compound, space group, system, theory, result
trigonal Sr₉O₇, P-3m1, -, DFT (PBEsol), resistivity of a square wire of width 8 nm at 300 K 70.1 uOhm cm
Cu13Al2SnS16, I-42m, -, "r²SCAN, for the best-conducting or the mean polarisation", first plasmon energy E_p (best-conducting or mean polarisation) 1.96 eV
monoclinic SrLu₃GaSiO₉, P2₁/c, -, hybrid DFT (HSE06), B (HSE06) 131 GPa; shear modulus (HSE06) 69 GPa; HSE06 Young's modulus 175 GPa
Sc2Ga2O5, P63/mmc, -, hybrid DFT (HSE06), volume 12.1 Å³ per atom
CdZn7Se8, F-43m, -, "derived from AMSET without the carriers' screening of phonons (r²SCAN's bands fitted to HSE06's, with spin-orbit coupling), and from the phonons' Boltzmann equation (r²SCAN)", "figure of merit zT at 900 K and optimal electron doping, with κ_l scaled from its 300 K value 0.17"
monoclinic SrAlSiN₃, Cc, -, r²SCAN+rVV10, pressure coefficient of the mean refractive index -0.41 10⁻³ per GPa; maximum stress-optic coefficient 3.65 per TPa; max. AOFM for longitudinal acoustic waves 0.41 10⁻¹⁵ s³/kg; max. Brillouin FOM (n⁷p²/ρv) 48.0 10⁻⁹ m² s/kg
orthorhombic SrCN₂ (strontium cyanamide), Pnnm, -, HSEsol, electronic part of the relative permittivity (ε_el) 3.07; lowest zone-centre optical mode frequency 67 1/cm; highest Γ-point phonon frequency including LO–TO splitting 2176 1/cm
cubic Au₄Ge₃, I-43d, -, DFT (PBEsol), heat of formation 0.06 eV per atom
triclinic (PH₂F₂)(BF₄), P1, -, r²SCAN+rVV10, density 2.37 g/cm³; E_compound − E_competing phases 33 meV atom⁻¹; atomisation energy per atom 4.23 eV per atom
monoclinic Cs₅SnP₃, P2₁/c, -, DFT (r2SCAN), net magnetic moment μ 0.00 Bohr magnetons per atom
InAlTe2I2, Pc, -, "r²SCAN+rVV10 with independent particles and HSE06's gap, at long wavelengths", IPA birefringence Δn(0) in the static limit 0.036; index of refraction n(λ → ∞) at the independent-particle level 2.44
orthorhombic Al₃Si₂, Pmma, -, DFT (PBEsol), shear modulus μ 39 GPa; Young's modulus 101 GPa
Li3Al2Ge3, P63/mcm, -, "r²SCAN, from the optical spectrum", "ω_p,intra 4.98 eV"
hexagonal MgMo₂N₃, P6₃/mmc, -, DFT (r2SCAN), heat of formation -0.84 eV per atom
orthorhombic MnNiSn, Cmcm, -, "Meep, on r²SCAN", dense-line contrast of the mask 93.4 %; mask's best-focus shift between two pitches 8.1 nm
orthorhombic NbCuSi, Pnma, -, DFT (r2SCAN), net magnetic moment μ 0.00 Bohr magnetons per atom
orthorhombic RbAgHgTe₂, Pnma, -, HSE06+D3, net magnetic moment μ 0.00 Bohr magnetons per atom
orthorhombic BaSrGe, Pnma, temperature: 300, DFT (r2SCAN), phonon thermal conductivity along the c axis at 300 K from r2SCAN Boltzmann transport calculations 1.03 W/m·K
tetragonal Ga₂GeTe, I-42d, -, DFT (r2SCAN), net magnetic moment μ 0.00 Bohr magnetons per atom
triclinic ordered Sn₀.₈Si₀.₂Te, P1, -, r²SCAN+rVV10, volume 30.9 Å³ per atom
orthorhombic Ba₂HgS₃, Pnma, -, DFT (r2SCAN), shear modulus μ 24 GPa; Young's modulus 61 GPa
cubic La₆YCd, Fm-3m, -, DFT (r2SCAN), heat of formation -0.06 eV per atom
Sb4O4BrF3, P21/m, -, r²SCAN+rVV10, theoretical minimum direct energy gap 3.45 eV
cubic Na₃BiSe₃, P2₁3, -, DFT (r2SCAN), volume 25.8 Å³ per atom